Computed values

a-Ca2Ta2O7/4H-SiC
functional: r²SCAN with hybrid band edges
remark: a learned potential made the glass; this method failed a lab check: barrier for electrons
electron barrier: 0.264 eV

Al3Ru/a-Al2O3 stack
functional: r²SCAN with HSE06 band edges
remark: a learned potential made the glass; doubtful
hole barrier: 4.75 eV

AlNi/a-Al2O3 stack
functional: r²SCAN with HSE06 band edges
remark: a learned potential made the glass; doubtful
hole barrier: 4.553 eV

film of Nb (110) [Im-3m] on SiSe2 (010) [Ibam]
functional: r²SCAN+rVV10
remark: this method failed a lab check: work of separation
work of separation: 2.58 J/m²

TiS in contact with Si (111)
functional: DFT (r2SCAN)
interface energy: 0.92 J/m²

PtS2 (0001) [P-3m1] with a CuI (10-10) [P63mc] overlayer
functional: r²SCAN+rVV10 with HSE06 band edges
valence offset (film less substrate): 0.45 eV
conduction offset (film less substrate): 1.84 eV

CaSnO3 (001)–Os (0001) interface
functional: r²SCAN+rVV10 with HSE06 band edges
electron barrier: 0.89 eV

amorphous Zr0.9Ga0.1O1.95 on GaP
functional: DFT (r2SCAN)
remark: a learned potential made the glass; this method failed its lab check
insulator density: 5.135 g/cm³
insulator's optical permittivity: 4.337

SrO-ended SrTiO3 (001)–Ga (010) interface
functional: r²SCAN+rVV10
remark: this method failed a lab check: a work of adhesion's change between two substrates
work of separation: 0.82 J/m²
work of adhesion (at most twice the metal's surface energy): 0.82 J/m²
contact angle: 112 degrees

Tl3Zr/a-Al2O3 stack
functional: DFT (r2SCAN)
remark: a learned potential made the glass; this method failed a lab check: effective work function on HfO₂
effective work function: 3.751 eV

ZrNBr on BiITe
functional: r²SCAN+rVV10
binding energy: 11.93 meV/Å²
spacing: 3.658 Å
interface dipole: -0.051 eV

In(101) on LaScO3(001) (orthorhombic perovskite structure)
functional: r²SCAN+rVV10
remark: this method failed a lab check: a work of adhesion's change between two substrates
work of separation: 0.73 J/m²
work of adhesion (at most twice the metal's surface energy): 0.73 J/m²
contact angle: 66 degrees